Computed values

formula, system, functional, remark, result
initially unpassivated AlN(10-10) with hydrogen adsorbed to an areal density of 8.6 atoms/nm², 0.93 nm² surface cell, r2SCAN+rVV10, from a provisional projection, "H-Al ICOHP (avg.), added H attached to 1 Al -5.64 eV; ⟨ICOBI⟩(H–Al), added H, CN_Al = 1 0.83"
"aluminum (111) surface, bare before adsorption, with 14.5 × 10¹⁴ H atoms/cm² adsorbed", 0.83 nm² surface cell, r2SCAN+rVV10, "a rebuilt layer, which a real surface needn't reach; from a provisional projection", "average H-Al ICOHP for added H bonded to 2 Al (at least one of them more than 0.6 Å above the H) -3.04 eV; bond order (ICOBI) averaged over the bonds from added H to its Al neighbours (2 bonded, one or more over 0.6 Å higher than the H) 0.42"